Simulation summary

Crystal	Space group	Theory	Remark	Result
trigonal RbCdInI₆	#149	SevenNet-l3i5 (machine-learned potential)	-	VRH shear modulus G 3.13 GPa; Young's modulus (Voigt–Reuss–Hill average) 8.29 GPa; C11 18.35 GPa; C12 9.47 GPa; C13 5.49 GPa; C33 6.47 GPa
LaAg2InO4	P-3m1	PBEsol	-	VRH shear modulus G 20.92 GPa; Young's modulus (Voigt–Reuss–Hill average) 58.83 GPa; C11 132.9 GPa; C12 73.22 GPa; C13 83.04 GPa
TiNb2TaC4	Pmm2	PET-OMat-S (machine-learned potential)	-	VRH shear modulus G 170.4 GPa; Young's modulus (Voigt–Reuss–Hill average) 427.2 GPa; VRH Poisson's ratio 0.253; longitudinal sound velocity vl (polycrystalline) 7.720 km/s; speed of sound (shear waves, polycrystal) 4.438 km/s; θD^el 657.9 K
monoclinic Ag₅ScF₈	#12	PBEsol	-	VRH shear modulus G 6.16 GPa; Young's modulus (Voigt–Reuss–Hill average) 17.64 GPa; VRH Poisson's ratio 0.433; longitudinal sound velocity vl (polycrystalline) 3.027 km/s; speed of sound (shear waves, polycrystal) 1.040 km/s
tetragonal HfVTi₂N₄	#139	PET-OMAD-S (machine-learned potential)	not the ground state	VRH shear modulus G 148.2 GPa; Young's modulus (Voigt–Reuss–Hill average) 374.3 GPa; C11 563.8 GPa; C12 119.6 GPa; C13 104.7 GPa; C33 584.3 GPa
Mg2PH	R-3m	PET-MAD-S 1.6+D3(BJ) (machine-learned potential)	-	VRH shear modulus G 24.49 GPa; Young's modulus (Voigt–Reuss–Hill average) 63.00 GPa; C11 96.26 GPa; C12 19.43 GPa; C13 25.69 GPa; C33 109.2 GPa
monoclinic Gd₆As₂PSb₃	#12	MACE-MPA-0 (machine-learned potential)	-	VRH shear modulus G 40.96 GPa; Young's modulus (Voigt–Reuss–Hill average) 101.9 GPa; VRH Poisson's ratio 0.244; longitudinal sound velocity vl (polycrystalline) 4.032 km/s; speed of sound (shear waves, polycrystal) 2.347 km/s; θD^el 256.1 K
La2CdSi2	Immm	PET-OMAD-S (machine-learned potential)	-	VRH shear modulus G 36.28 GPa; Young's modulus (Voigt–Reuss–Hill average) 92.26 GPa; VRH Poisson's ratio 0.272; longitudinal sound velocity vl (polycrystalline) 4.294 km/s; speed of sound (shear waves, polycrystal) 2.405 km/s; θD^el 277.7 K
Rb2Ra2S3	C2/m	PET-MAD-S 1.6 (machine-learned potential)	-	VRH shear modulus G 10.79 GPa; Young's modulus (Voigt–Reuss–Hill average) 27.96 GPa; maximum zone-centre phonon frequency ω_max of the modelled cell 231.6 cm-1; VRH Poisson's ratio 0.295; longitudinal sound velocity vl (polycrystalline) 3.036 km/s; speed of sound (shear waves, polycrystal) 1.636 km/s
tetragonal KRbCa₂AsSb	#99	PBEsol	-	VRH shear modulus G 9.88 GPa; Young's modulus (Voigt–Reuss–Hill average) 25.64 GPa; C11 43.23 GPa; C12 4.43 GPa; C13 15.28 GPa
orthorhombic FeCuB₂	#44	MACE-MPA-0 (machine-learned potential)	-	VRH shear modulus G 59.84 GPa; Young's modulus (Voigt–Reuss–Hill average) 158.7 GPa; VRH Poisson's ratio 0.326; longitudinal sound velocity vl (polycrystalline) 6.087 km/s; speed of sound (shear waves, polycrystal) 3.094 km/s; θD^el 489.7 K
cubic Nb₄Rh₄Sn₃Sb	#215	PBEsol	-	VRH shear modulus G 64.47 GPa; Young's modulus (Voigt–Reuss–Hill average) 172.1 GPa; C11 257.1 GPa; C12 131.4 GPa; C44 65.58 GPa; VRH Poisson's ratio 0.335
cubic CsLiSO₄	#216	vdW-DF2	-	VRH shear modulus G 21.77 GPa; Young's modulus (Voigt–Reuss–Hill average) 55.40 GPa; C11 65.85 GPa; C12 28.00 GPa; C44 23.90 GPa
SrGaB2S2O4	P-1	SevenNet-0 (machine-learned potential)	doubtful: it relaxed to a cell whose proportions differ from the given one's by over 8%	VRH shear modulus G 30.29 GPa; Young's modulus (Voigt–Reuss–Hill average) 78.90 GPa; maximum zone-centre phonon frequency ω_max of the modelled cell 1326 cm-1; energy relative to the composition-weighted average of SrGaB₂O₆ and SrGaB₂S₆ in their R3̄ forms -34.18 meV atom⁻¹; VRH Poisson's ratio 0.302; longitudinal sound velocity vl (polycrystalline) 5.516 km/s
TiCoAl5	P4/mmm	PET-OMat-S (machine-learned potential)	-	VRH shear modulus G 70.05 GPa; Young's modulus (Voigt–Reuss–Hill average) 172.4 GPa; C11 204.8 GPa; C12 52.76 GPa; C13 60.21 GPa; C33 203.8 GPa
monoclinic SrLa₂O₄	#12	rVV10	-	VRH shear modulus G 11.60 GPa; Young's modulus (Voigt–Reuss–Hill average) 32.34 GPa; VRH Poisson's ratio 0.394; longitudinal sound velocity vl (polycrystalline) 3.479 km/s; speed of sound (shear waves, polycrystal) 1.455 km/s